Simulation summary

Compound	Space group	Case	Theory	Remark	Result
tetragonal Ag2ZnO4	I41/amd, #141	Ga_{Zn}, 1 in 4	DFT (PBEsol)	doubtful	net spin moment of the cell 0.219 μB; largest spin moment on one atom 0.011 μB
monoclinic TaNbO5	Pm, #6	Ru_{Ta}, under +2.4% of biaxial strain in the (001) plane (on the ordered crystal's own axes), 1 in 4	DFT-LDA	doubtful	net spin moment of the cell 0.080 μB; largest spin moment on one atom 0.041 μB
tetragonal WO3	P4/ncc, #130	N_{O} (next to 1 W), 4.17% N	DFT (PBEsol)	doubtful: the cell isn't fully relaxed	net spin moment of the cell 1 μB; largest spin moment on one atom 0.325 μB
monoclinic ordered In0.4Ga0.6P0.2As0.8	Cm, #8	Fe_{Ga} (site 2 of 3), 1 in 9	r2SCAN meta-GGA	-	net spin moment of the cell 5 μB; largest spin moment on one atom 3.585 μB
rhombohedral ordered Ga0.5Al1.5O3	R3, #146	Sn_{Al} (site 2 of 3), 16.7% Sn	PBE+D3(BJ)	doubtful: the moment doesn't fit the electron count, so bands are partly filled on this k-mesh	net spin moment of the cell 0.533 μB; largest spin moment on one atom 0.352 μB
orthorhombic ordered Hf0.75Zr0.25O2	Amm2, #38	La_{Hf} (site 2 of 2), 1 in 6	LAK	-	net spin moment of the cell 1 μB; largest spin moment on one atom 0.450 μB
ScInN2	R-3m	Zr substituting for In, under +1.6% of biaxial strain in the (0001) plane ({111} on the underlying cubic axes), 1 in 7	rev-vdW-DF2	doubtful	net spin moment of the cell 0.325 μB; largest spin moment on one atom 0.072 μB
monoclinic TiSiC2	Cm, #8	N_{C} (site 3 of 10), 1 in 20	DFT (PBE)	doubtful	net spin moment of the cell 0.436 μB; largest spin moment on one atom 0.041 μB
α-VSO5	-	neutral Va_{O} (1-fold site), 28-atom cell	DFT-LDA	-	net spin moment of the cell 6 μB; largest spin moment on one atom 2.163 μB
monoclinic GaAl2PAs2	Pm, #6	neutral H_{i}, 24-atom cell	vdW-DF	doubtful	net spin moment of the cell 0.257 μB; largest spin moment on one atom 0.057 μB
rhombohedral SbNiO3	R3, #146	Cl_{O} (site 2 of 2), 1 in 24	r2SCAN meta-GGA	-	net spin moment of the cell 1 μB; largest spin moment on one atom 1.618 μB
zinc-blende InAs	F-43m	neutral As vacancy, 32-atom cell	r2SCAN meta-GGA	doubtful	net spin moment of the cell 0.331 μB; largest spin moment on one atom 0.022 μB
tetragonal Zr3GeO8	I-42m, #121	Y_{Zr} (8-fold site), 1 in 6	r2SCAN meta-GGA	-	net spin moment of the cell 1 μB; largest spin moment on one atom 0.105 μB
Cs2SiSe3	C2/m	Al substituting for Si, 25% Al	PBE+D3(BJ)	doubtful	net spin moment of the cell 0.000 μB; largest spin moment on one atom 0.000 μB
TlGeF3	-	Pb substituting for Tl in a sheet, 1 in 4	DFT (PBEsol)	-	net spin moment of the cell 1 μB; largest spin moment on one atom 0.163 μB
trigonal In2AlPAs2	P3m1, #156	Sn_{In} (next to 1 As and 3 P), 1 in 8	PBEsol0	doubtful	net spin moment of the cell 0.000 μB; largest spin moment on one atom 0.000 μB
cubic MgO	Fm-3m, #225	neutral Vac_{Mg}, 32-atom cell	DFT (PBEsol)	doubtful: the moment doesn't fit the electron count, so bands are partly filled on this k-mesh	net spin moment of the cell 1.755 μB; largest spin moment on one atom 0.137 μB
layered LiCoO2	R-3m, #166	neutral Vac_{Co}, 28-atom cell	LDA+U	-	net spin moment of the cell 3 μB; largest spin moment on one atom 0.342 μB
tetragonal CaCrF4	I4/mcm, #140	H_{F}, 1 in 16	r2SCAN meta-GGA	-	net spin moment of the cell 16 μB; largest spin moment on one atom 3.777 μB
trigonal ordered Zr0.5Ti0.5S2	P-3m1, #164	As_{S} (next to 3 Zr), 1 in 16	DFT-LDA	doubtful	net spin moment of the cell 0.404 μB; largest spin moment on one atom 0.082 μB
trigonal GaAl5P3As3	P3m1, #156	O_{P} (site 1 of 3), 1 in 9	B3LYP	doubtful	net spin moment of the cell 0.500 μB; largest spin moment on one atom 0.075 μB
rhombohedral ordered Ge0.25Si0.75	R3m, #160	neutral Vac_{Ge}, under +1.5% of biaxial strain in the (0001) plane ({111} on the underlying cubic axes), 28-atom cell	r2SCAN meta-GGA	doubtful	net spin moment of the cell 2 μB
MoSSe	P3m1	Br substituting for Se (site 3 of 4), 8.33% Br	DFT (PBEsol)	doubtful	net spin moment of the cell 0.000 μB; largest spin moment on one atom 0.000 μB
tetragonal YScInN3	I4mm, #107	Si_{N} (next to 4 In, 1 Sc and 1 Y), 1 in 15	r2SCAN+D3(BJ)	-	net spin moment of the cell 1 μB; largest spin moment on one atom 0.274 μB
monoclinic Sc2AlN3	C2/m, #12	Sr_{Sc} (site 1 of 2), 6.25% Sr	DFT-LDA	doubtful	net spin moment of the cell 0.006 μB; largest spin moment on one atom 0.001 μB
cubic ZnO	F-43m, #216	neutral Vac_{Zn}, 32-atom cell	DFT (PBE)	doubtful: the moment doesn't fit the electron count, so bands are partly filled on this k-mesh	net spin moment of the cell 1.326 μB; largest spin moment on one atom 0.159 μB
zinc-blende AlSb	-	neutral Vac_{Sb}, 32-atom cell	vdW-DF	doubtful	net spin moment of the cell 0.500 μB; largest spin moment on one atom 0.075 μB
orthorhombic ordered Mg0.5Cd0.5S0.25Te0.75	Pmm2, #25	Ga_{Cd} (next to 4 Te), 1 in 8	DFT (PBEsol)	doubtful	net spin moment of the cell 0.497 μB; largest spin moment on one atom 0.116 μB
ZrHfO4	P-4m2	In substituting for Hf, 1 in 4	DFT (PBE)	-	net spin moment of the cell 0.959 μB; largest spin moment on one atom 0.084 μB
trigonal ordered Ga0.5Al0.5N	P3m1, #156	Zn_{Al}, 11.1% Zn	DFT (PBEsol)	doubtful: the moment doesn't fit the electron count, so bands are partly filled on this k-mesh	net spin moment of the cell 0.706 μB; largest spin moment on one atom 0.066 μB
Al2NP	R3m	Mg substituting for Al (4-fold site), 1 in 14	HSE06 hybrid DFT	doubtful	net spin moment of the cell 0.007 μB; largest spin moment on one atom 0.001 μB
rutile (TiO2)	-	neutral Vac_{Ti}, 24-atom cell	DFT (PBE)	-	net spin moment of the cell 4 μB; largest spin moment on one atom 0.952 μB